When defect complex of Fe_Ga and H near the interface of amorphous SiO2 on amorphous InGaZnO4 (2.6 Å into the a-InGaZnO4 from interface 1) is calculated with HISS (remark: one site in one model; a metastable level in HSE06; the glass itself may hold the carrier; includes a wider rearrangement of the stack; not checked against measurements), the Fermi level above the amorphous InGaZnO4 VBM at which charge states +3 and +2 have equal formation energy is 0.64 eV and the Fermi level above the amorphous InGaZnO4 VBM at which charge states +2 and +1 have equal formation energy is 0.71 eV.
When zinc on the hafnium site near the interface of a-HfO2 on a-InGaZnO4 (2.6 Å from interface 2 in a-HfO2, coordinated by 6 O) is calculated with TASK (remark: one site in one model; a metastable level in HSE06; the glass itself may hold the carrier; includes a wider rearrangement of the stack; involves a charge at which the stack's own anions bond to each other; not converged with the cell's size; the same calculation in HSE06 missed its lab check), the Fermi level above the amorphous InGaZnO4 VBM at which charge states +1 and 0 have equal formation energy is 0.97 eV.
We ran HSE06 hybrid DFT on an O vacancy with 2 N in place of 2 O beside it near the interface of amorphous Al2O3 on amorphous InGaZnO4 (0.6 Å into the amorphous Al2O3 from interface 1) (remark: one site in one model; one charge is only metastable; involves a charge at which two N have bonded as N2 or its anion; the defect moves or rebonds away from this site; includes a wider rearrangement of the stack; an unsure charge correction; this method missed its lab check) and found that its Fermi level above the amorphous InGaZnO4 VBM at which charge states +6 and +5 have equal formation energy is 4.60 eV.